Computed values

## monoclinic hafnium tungstate (C2/c, monoclinic)
r2SCAN+rVV10 results
density: 8.10 g/cm³
energy above competing phases: 32 meV/atom
cohesive energy: 6.92 eV/atom

## orthorhombic NiCoSi (Pnma, orthorhombic)
r2SCAN results
density: 7.58 g/cm³
energy above competing phases: 6 meV/atom
cohesive energy: 5.10 eV/atom
states at Fermi level: 0.53 per eV per atom

## Ga2Sb2C4N2H16S7 (C2/c)
r2SCAN+rVV10 results
density: 2.63 g/cm³
energy above competing phases: 32 meV/atom
cohesive energy: 3.72 eV/atom

## rhombohedral ZnNa<sub>4</sub>P<sub>2</sub> (R-3m, rhombohedral)
r2SCAN+rVV10 results
density: 2.12 g/cm³
energy above competing phases: 19 meV/atom
cohesive energy: 2.39 eV/atom

## tetragonal Bi<sub>2</sub>Pt<sub>2</sub>Cs (I4/mmm, tetragonal)
r2SCAN+rVV10 results
density: 10.31 g/cm³
energy above competing phases: 89 meV/atom
cohesive energy: 3.90 eV/atom
states at Fermi level: 0.49 per eV per atom

## monoclinic YSbSe<sub>3</sub> (P2<sub>1</sub>/m, monoclinic)
r2SCAN results
density: 5.04 g/cm³
energy above competing phases: 29 meV/atom
cohesive energy: 4.06 eV/atom

## cubic La<sub>3</sub>Te<sub>4</sub> (I-43d, cubic)
PBEsol results
density: 7.13 g/cm³
energy above competing phases: -17 meV/atom
states at Fermi level: 0.89 per eV per atom

## orthorhombic In<sub>4</sub>AsP<sub>3</sub> (Amm2, orthorhombic)
r2SCAN+rVV10 results
density: 4.98 g/cm³
energy above competing phases: 4 meV/atom
cohesive energy: 3.39 eV/atom

## cubic Ta<sub>6</sub>Mg<sub>4</sub>O<sub>19</sub> (I23, cubic)
r2SCAN+rVV10 results
density: 7.22 g/cm³
energy above competing phases: 213 meV/atom
cohesive energy: 6.77 eV/atom

## tetragonal Cu<sub>3</sub>Sc<sub>2</sub> (I4/mmm, tetragonal)
r2SCAN results
density: 5.93 g/cm³
energy above competing phases: 17 meV/atom
cohesive energy: 4.18 eV/atom
states at Fermi level: 0.57 per eV per atom

## orthorhombic FeTaSi (Pnma, orthorhombic)
r2SCAN results
density: 10.75 g/cm³
energy above competing phases: -63 meV/atom
cohesive energy: 6.29 eV/atom
states at Fermi level: 0.57 per eV per atom

## orthorhombic Al<sub>2</sub>CrTi<sub>3</sub> (Cmmm, orthorhombic)
r2SCAN results
density: 4.54 g/cm³
energy above competing phases: 46 meV/atom
cohesive energy: 4.40 eV/atom
states at Fermi level: 0.28 per eV per atom

## orthorhombic Al<sub>10</sub>Ir<sub>2</sub>Ca (Cmcm, orthorhombic)
r2SCAN results
density: 5.47 g/cm³
energy above competing phases: -31 meV/atom
cohesive energy: 4.60 eV/atom
states at Fermi level: 0.15 per eV per atom

## Sc2CoAl8 (P4/mmm)
r2SCAN results
density: 3.37 g/cm³
energy above competing phases: 0 meV/atom
cohesive energy: 4.25 eV/atom
states at Fermi level: 0.32 per eV per atom

## wurtz-stannite CdLi<sub>2</sub>GeS<sub>4</sub>
r2SCAN+rVV10 results
density: 3.24 g/cm³
energy above competing phases: -11 meV/atom
cohesive energy: 3.61 eV/atom

## rhombohedral Al<sub>2</sub>BiNdO<sub>6</sub> (R3, rhombohedral)
r2SCAN+rVV10 results
density: 7.84 g/cm³
energy above competing phases: 22 meV/atom